Simulation summary

| Formula | Symmetry | System | Functional | Remark | Result |
|---|---|---|---|---|---|
| tetragonal Hf2TiSiO8 | I-4m2, No. 119 | Bi replacing Ti (Bi_Ti), substitution level 1/4 | r2SCAN+D3(BJ)-ATM | - | cell spin magnetic moment 1 μB; largest on-site spin moment 0.324 μB |
| monoclinic CsKO2 | C2/c, No. 15 | neutral K vacancy (V_K), calculated in a cell of 32 atoms | hybrid DFT (HSE06) | - | cell spin magnetic moment 1 μB |
| rhombohedral Ba2LaRuO6 | R-3, No. 148 | Pb replacing Ru (Pb_Ru), substitution level 1/4 | vdW-DF2 | not the ground state | cell spin magnetic moment 8 μB; largest on-site spin moment 1.664 μB |
| 3R-LaCuO2 | - | Te replacing Cu (Te_Cu), 12.5% Te doping | DFT (r2SCAN) | - | cell spin magnetic moment 1 μB; largest on-site spin moment 0.163 μB |
| scheelite strontium tungsten oxide | - | Hf replacing W (Hf_W), 25% Hf doping | hybrid DFT (HSE06) | - | cell spin magnetic moment 2 μB |
| α-cristobalite GeO2 | P41212 | Cd substituting for Ge, 12.5% Cd | DFT (r2SCAN) | - | cell spin magnetic moment 2 μB; largest on-site spin moment 0.414 μB |
| ZrTi2Sn2S10 | P3m1 | N substituting for S (site 6 of 10), 1 in 30 | r2SCAN+D3(BJ) | - | cell spin magnetic moment 1 μB; largest on-site spin moment 0.730 μB |
| hexagonal WMo2Se2Te4 | P-6m2, No. 187 | Sb replacing W (Sb_W), substitution level 1/4 | r2SCAN+rVV10 | doubtful | cell spin magnetic moment 0.125 μB; largest on-site spin moment 0.030 μB |